low-density non-crystalline InGaZnO<sub>4</sub> (mass density 4.75 g/cm³), O atom (bonded to 2 In and 2 Zn; 3.58 Å from the defect) at interstitial H (charge -1; as a hydroxyl; nearest metals Zn at 2.5 Å, In at 2.6 Å, Zn at 2.6 Å, In at 3.0 Å and Zn at 3.0 Å) by HSE06 on r2SCAN geometries (remark: such values missed their lab check; a learned potential made the glass; it may ionize in a larger cell; metals trap two of the electrons, and in HSE06 such forms are almost never as stable as charge +1) -> electric quadrupole coupling constant C_Q of the O-17 nucleus 3.23 MHz